We ran r²SCAN on Hf2PdCu2 intermetallic (space group P4/mbm) and found that its density of states within about 0.2 eV of the Fermi level is 0.706 states/eV per atom.